Simulation summary

According to r²SCAN, Y6RuSe5 (C2/m, no. 12) has a ΔH_f of -1.77 eV/atom. According to r²SCAN, Cr3FeRh6 (P21/m, no. 11) has a ΔH_f of -0.13 eV/atom.